Computed values

Calculations on diffusion of the Ni self-interstitial along the coincidence interface of Si-terminated NiSi2(111) with O-terminated α-quartz SiO2(0001) (surface cell ratio 7:4, misorientation 19.1°, ε1 = 2.4% and ε2 = 2.4% in SiO2) with RPBE (remark: the same calculation in r2SCAN missed its lab check; an idealized interface) yield an activation energy for migration along [-101] of 1.72 eV and an activation energy for migration along [1-21] of 1.72 eV.

Calculations on a Zn atom (bonded to 4 O; 2.14 Å from the defect) at an O vacancy (charge 0; the missing O was bonded to 1 In, 1 Ga and 2 Zn; nearest metals In at 1.6 Å, Ga at 1.9 Å, Zn at 2.1 Å, Zn at 2.1 Å and Zn at 3.5 Å) in amorphous phase of In-Ga-Zn-O with 1:3:6 cation stoichiometry with r2SCAN (remark: such values missed their lab check; a learned potential made the glass) yield a QCC C_Q for Zn-67 of 42.9 MHz and an asymmetry parameter η of the electric field gradient tensor of 0.09.

With RPBE on r²SCAN geometries, we obtain for Li migration by the interstitial mechanism in Ti3SiC2 [P63/mmc] (remark: not checked against measurements) a migration barrier within the (001) plane of 0.30 eV, an upper limit on the migration energy for diffusion in all three dimensions of 4.14 eV and a solution energy at the highest saddle point, relative to bulk Li of 1.58 eV.

With LAK on r²SCAN geometries, we obtain for GaN (P63mc) with Pb on 6.25% of the Ga sites (2.7×10²¹ cm⁻³) (periodic array of neutral dopants, at the undoped r2SCAN lattice, no spin-orbit coupling) (remark: not checked against measurements; its carriers are neither clearly free nor bound) a shift due to doping of the lowest-energy minority-spin level arising from the splitting of the valence band maximum (VBM) of -0.373 eV, a spectral weight of the lowest-energy component of the split valence band maximum in the minority-spin channel of 9 %, a doping-induced energy shift of the second-lowest VBM sublevel, minority spin of 0.090 eV and a 2nd-lowest Ev sublevel spectral weight (minority spin) of 84 %.

Calculations on ZrCp(NMe2)3 adsorbed on Si0.5Ge0.5(100), with OH on each dimer's Si and H on its Ge, on alternate sides of the row (molecularly adsorbed at 0.82 per nm²) with HSE06-D3//r²SCAN+rVV10 (remark: not checked against measurements; one random arrangement of the alloy; at best metastable, as a reacted form is lower in r2SCAN+rVV10) yield an E_slab+ads − E_slab − E_ads,free of -1.13 eV.

With r2SCAN, we obtain for nitrogen replacing sulfur (N_S) in cubic ZnS (charge -1, Td symmetry, local vibrational mode: the highest of 2, 3-fold degenerate) a harmonic ¹⁴N → ¹⁵N isotope shift for the defect N atom of -17.5 cm^-1.

With HSE06, we obtain for interstitial C near the SiO2/4H-SiC interfaces on both polar faces (model 3) (3.6 Å into the 4H-SiC from interface 2, the C face, (000-1), of 4H-SiC against SiO2, bonded to 1 C + 3 Si at charge +2, bonded to 1 C + 3 Si at charge -2) (remark: one site in one model; shallow levels aren't counted; includes a wider rearrangement of the stack; its depth differs with its charge) a stable charge state at the VBM of 4H-SiC of 2 e and a lowest-formation-energy charge state at the 4H-SiC conduction band minimum of -2 e.

Calculations on interstitial H near the interface of HfO2 on Si(001) (0.7 Å into the amorphous HfO2 from interface 1, the upper (001) face of Si against HfO2, bonded to 1 O at charge +1, bonded to 1 Hf + 1 Si at charge -1, Fermi level at the VBM of Si, against H2 molecules) with HSE06 (remark: one site in one model; not checked against measurements) yield a formation energy (q = -1) of 1.73 eV.

Calculations on amorphous Ru37Ta37N26 with one Ta atom replaced by Be (mean of the per-site values) with RPBE on r²SCAN geometries (remark: not checked against measurements; a learned potential made the glass; some hops differ from the host atom's; only 2 sites gave a value; sites were chosen for an easy hop of the host's atom) yield an impurity–vacancy binding energy with a neighboring V_Ta (positive values mean attraction) of 0.52 eV.

Calculations on gaseous MoCl3(NCMe) (name: (acetonitrile)trichloromolybdenum) with binary-encounter-Bethe (BEB) theory on G0W0 levels//ωB97X-D3(BJ) (remark: not checked against measurements) yield a Maxwellian electron-impact ionization rate coefficient at Te = 2 eV of 8.6e-16 m³/s, a Maxwellian electron-impact ionization rate coefficient at Te = 3 eV of 6.3e-15 m³/s, a Maxwellian electron-impact ionization rate coefficient at Te = 5 eV of 3.7e-14 m³/s and a Maxwellian electron-impact ionization rate coefficient at Te = 10 eV of 1.8e-13 m³/s.

Calculations on an In atom (with a share of the trapped electrons; neighbours O at 2.14, 2.20, 2.28, 2.34, 2.53 and 2.62 Å; nearest metal In at 2.69 Å; 2.66 Å from the defect) at interstitial H (charge -1; as a hydroxyl; nearest metals Ga at 2.4 Å, Ga at 2.6 Å, In at 2.7 Å, Ga at 2.9 Å and In at 2.9 Å) in amorphous In-Ga oxide (In:Ga = 1:2) with r2SCAN (remark: such values missed their lab check, which had only other elements; a learned potential made the glass; metals trap two of the electrons, and in HSE06 such forms are almost never as stable as charge +1; includes a lasting rearrangement of the glass) yield an indium-115 quadrupolar coupling C_Q of -328 MHz and an asymmetry parameter η of the electric field gradient tensor of 0.42.

Calculations on an O atom (bonded to 2 In and 2 Ga; 3.63 Å from the defect) at an O vacancy (charge +2; the missing O was bonded to 2 In, 1 Ga and 1 Zn; nearest metals In at 2.3 Å, In at 2.5 Å, Ga at 2.5 Å, Zn at 2.5 Å and In at 3.3 Å) in amorphous phase of In-Ga-Zn-O with 1:2:1 cation stoichiometry with HSE06 on r²SCAN geometries (remark: such values missed their lab check; a learned potential made the glass) yield a ¹⁷O quadrupolar coupling constant C_Q of 2.37 MHz.

With RPBE, we obtain for C substituting for Si at the coincidence CoSi2–Ta interface (Si-terminated CoSi2(111), bcc Ta(110)) (area per solute 1.22 nm², surface cell ratio 5:8, relative rotation 24.7°, residual Ta strain 0.5% / -1.5%) (remark: the same calculation in r2SCAN missed its lab check; an idealized interface, with no sites tried inside the Ta; the conductor would break within itself first) a Rice-Wang embrittlement energy per solute atom, signed negative for embrittlers and positive for cohesion enhancers, solute ending up on the CoSi2 fracture surface of 0.90 eV.

Calculations on hexagonal SiC (4H, P6₃mc) with 1.3×10²¹ Mg atoms/cm³ occupying 2.78% of the C positions (periodic array of neutral dopants, site beside 4 Si (quasi-cubic), at the undoped r2SCAN lattice, site symmetry 1, no spin-orbit coupling) with LAK on r²SCAN geometries (remark: not checked against measurements; another form is close in energy, and other methods may prefer it) yield a conduction band edge shift ΔEc on doping (lowest split level) of -1.192 eV, a fraction of conduction-band-edge spectral weight in the lowest of the split levels of 13 %, a ΔEC on doping, 2nd-lowest sublevel of the split edge of 0.002 eV, an unfolded spectral weight of the second-lowest component of the split conduction band minimum of 53 %, a change in energy on doping of the third-lowest component of the split conduction band edge of 0.382 eV and a spectral weight of the third-lowest CBM-derived level of 21 %.

Calculations on the gas-phase reaction Ta(CH3O)2Cl3 + CH3OH → Ta(CH3O)3Cl2 + HCl with ωB97X-D3(BJ) yield a r_Ta–O (new bond in product 1) of 1.86 Å, a Mayer bond order (MBO) of the newly formed Ta–O bond in the first product of 1.19, a Hirshfeld atomic charge of tantalum in product 1 of 0.79 e, a d(H–Cl) of the new bond in the second product of 1.28 Å and a Mayer bond order (MBO) of the newly formed H–Cl bond in the second product of 0.99.

Calculations on Hf migration along the Ti-terminated Rh(111)/TiN(111) coincidence interface (surface cell ratio 16:13, misorientation 13.9°, ε1 = -0.4% and ε2 = -0.4% in TiN) with RPBE (remark: the same calculation in r2SCAN missed its lab check; an idealized interface; metastable, as the host can rebuild around the defect) yield a segregation energy, E_seg, with respect to the most stable bulk site in Rh (negative for attraction) of 0.02 eV.

With r²SCAN ΔSCF on r²SCAN+rVV10 geometries, we obtain for a surface Ti atom (bonded to 6 O; 1.5 Å below the adsorbate-free surface's top heavy atom) beside reacted SiH2I2 (split into H2ISi (on O) and I (on Ti)) on hydroxylated anatase TiO2(001), with 4.7 terminal OH per nm² (coverage 0.78 per nm²) (remark: its lab check passed, but had no case like this; the real surface's full reconstruction is left out; its calibration, in a metal, may not carry over; other products may be lower; less sure, as electrons probably drifted into a level that the hole pulls down; less sure for a transition metal in a compound) a Ti 2p3/2 core ionization energy (relative to the vacuum level of the surface with no adsorbate, calibrated using one experimental peak) of 462.89 eV.

With RPBE, we obtain for a cluster of 5 antimony atoms on adsorbate-free CoSi2(111) whose surface is a Si-Co-Si trilayer (no reaction with the surface) (remark: the same calculation in r2SCAN+rVV10 missed its lab check) a flat-lying to heaped or upright conversion energy of 0.25 eV.

With DD-RSH-CAM, we obtain for barium replacing gallium (Ba_Ga) in GaAl3P4 [P-43m, no. 215] (alloy with an ordered atomic arrangement) (remark: this method missed its lab check) a charge-state transition level (0/+1) referenced to the VBM of 0.56 eV, a charge-state transition level (0/+1) under the CBM of 1.90 eV, a charge-state transition level (-1/0) referenced to the VBM of 1.09 eV and a charge-state transition level (-1/0) under the CBM of 1.37 eV.

Calculations on a Cl atom (bonded to Al) of intact adsorbed AlMe2Cl on Si(100)-(2×1), with one F on each dimer atom (coverage 0.85 per nm²) with HSE06 ΔSCF on r²SCAN+rVV10 geometries (remark: its lab check passed, but had no case like this; at best metastable, as a reacted form is lower) yield a Cl 2p3/2 core ionization energy (relative to the vacuum level of the surface with no adsorbate, calibrated using one experimental peak) of 204.37 eV.

With B2GP-PLYP-D3(BJ)//ωB97X-D3(BJ), we obtain for the gas-phase dissociation Cu(nacnac)(NCMe) → Cu(nacnac) + MeCN (NCMe: acetonitrile, nacnac: N,N'-dimethyl-2,4-pentanediiminato) (remark: not checked against measurements) a bond dissociation energy (BDE) at 0 K of 1.05 eV.

Calculations on the reaction Co(CH2CHCH2)(CO)3(g) + 1/2 CH3CH2OH(g) → Co(s) + 3/2 CH2CCH2(g) + 1/2 CH3CHO(g) + 3/2 CO2(g) with RPBE//rev-vdW-DF2 (remark: this method missed its lab check, putting depositions too far uphill) yield a ZPE-uncorrected reaction energy (electronic energies only) of 1.06 eV, a Gibbs reaction energy at 200 °C, all gases at 1 bar each of -0.39 eV, a Gibbs reaction energy at 300 °C, all gases at 1 bar each of -0.66 eV and a Gibbs reaction energy at 400 °C, all gases at 1 bar each of -0.92 eV.

With r2SCAN, we obtain for an O atom (bonded to 1 In, 1 Ga and 2 Zn; 3.82 Å from the defect) at an O vacancy holding one H (charge -1; as H on metal; the missing O was bonded to 1 In, 1 Ga and 1 Zn; nearest metals Zn at 1.5 Å, Ga at 1.8 Å, In at 2.0 Å, Ga at 2.7 Å and Zn at 3.5 Å) in amorphous phase of In-Ga-Zn-O with 2:1:1 cation stoichiometry (remark: not checked against measurements; a learned potential made the glass; the structure isn't a minimum in HSE06; it may ionize in a larger cell; metals trap two of the electrons, and in HSE06 such forms are almost never as stable as charge +1; without the cell's charged background, about 0.2 eV higher per unit of positive charge; with the core hole its sign may differ) an initial-state O 1s core-level binding energy shift relative to the O average in the defect-free film of -0.17 eV and an O 1s BE shift (initial state only, same atom, defective minus pristine) of -0.08 eV.

With harmonic transition-state theory on RPBE//rev-vdW-DF2, we obtain for CO2* → CO* + O* on Al/Ru-terminated RuAl(110) (remark: the reactant is unbound in this method, so this means little) a log₁₀ of the forward rate constant kf (s⁻¹) at 200 °C of 11.6, a log₁₀ of the forward rate constant kf (s⁻¹) at 300 °C of 11.8 and a log₁₀ of the forward rate constant kf (s⁻¹) at 400 °C of 12.0.

With PBE0-D3(BJ)/SMD//B3LYP-D4, we obtain for aqueous H2O2–F⁻ oxidation of the Si–Si bond of SiH(OH)2–SiH3 as a molecular model of silicon (3 additional explicit water molecules, 1 M preassociated etchant, stepwise oxidation) (remark: this method missed its lab check) a Gibbs free energy barrier at 25 °C (largest rise from the reactants or any preceding minimum) of 58.8 kJ/mol and a log10 of the reaction rate per bond in 1/s from the Eyring equation at 25 °C with the preassociated etchant complex at 1 M of 2.5.

With rev-vdW-DF2, we obtain for the band of the antisymmetric Hf-O stretch of O bonded to three Hf (mixed with the skeletal bend at Hf bonded to seven O; one mode per cell) at the reacting site before the step HfCl3* → HfCl2* + Cl* (earlier: HfCl4 dissociates at its bond to Cl) on clean monoclinic HfO2(-111) surface (computational cell 1.3 nm² in area) (remark: such values missed their lab check in r2SCAN+rVV10) a harmonic frequency ω of 684 cm^-1.

With optB88-vdW//rev-vdW-DF2, we obtain for the reaction CH3CH2OH* → CH3CH2O* + H* on Ir(111) precovered with 1.9 (EtCp) per nm² (1.61 nm² cell) (remark: not checked against measurements) a reaction energy for separately adsorbed reactants and products of 0.22 eV.

With PBEsol (partly with r²SCAN force constants) + T-matrix and Boltzmann transport, we obtain for erbium replacing gallium (Er_Ga) in ZnInGaO4 [R3m, no. 160] (ordered cell, neutral defect density 1e20 cm⁻³) (remark: the same calculation in r2SCAN missed its lab check; the real, disordered material conducts heat much less well) a mean phonon-defect scattering rate at 2 THz (force-constant perturbation only) of 3.3 ns⁻¹.

Calculations on an O atom (bonded to 4 In; 2.95 Å from the defect) at an O vacancy (charge +2; the missing O was bonded to 2 In, 1 Ga and 1 Zn; nearest metals In at 2.0 Å, Ga at 2.1 Å, In at 2.6 Å, Zn at 2.8 Å and Zn at 3.2 Å) in amorphous phase of In-Ga-Zn-O with 3:1:2 cation stoichiometry with HSE06 on r²SCAN geometries (remark: such values missed their lab check; a learned potential made the glass; includes a lasting rearrangement of the glass) yield a ¹⁷O quadrupolar coupling constant C_Q of 3.32 MHz.

With r²SCAN+rVV10, we obtain for the reaction OH* + H* → O* + H2(g) (elimination from an adsorbed fragment; the group's H leaves with the other site's H, and its O atom bonds to that site) at two neighbouring top atoms (Al-OH and Al-H) on AlN(0001) surface with spectator H adatoms away from the reaction site (0.75 ML H coverage, 1.00 nm² surface cell) (remark: not checked against measurements; the initial surface has a lower form; the surface rearranged as it relaxed) a ΔE_rxn (separated products) of 0.12 eV and an energy change of reaction up to the adsorbed products of -0.05 eV.

With optB88-vdW//rev-vdW-DF2, we obtain for the reaction Al(C2H5)2(acac)* → Al(C2H5)(acac)* + C2H5* on Al/Cu-terminated η2-CuAl(001) (axes b < c < a) (acac: acetylacetonate) (remark: this method puts whole depositions too far uphill) a reaction energy for separately adsorbed reactants and products of -0.60 eV.

With HSE06, we obtain for a defect pair of an oxygen-site vacancy and niobium replacing zirconium (V_O–Nb_Zr) in m-ZrO2 (charge +2, spin 1/2, on the O site with 3 Zr at a mean 2.09 Å, about C1 symmetry, nucleus: Zr with 6 O at 2.04 to 2.24 Å, 3.57 Å from the atom with the most spin) (remark: hardly checked against measurements for such a metal; the isotropic part is numerically unsure by about 3 MHz; the isotropic part lacks core polarization) a ⁹¹Zr isotropic hyperfine coupling constant of 7.11 MHz.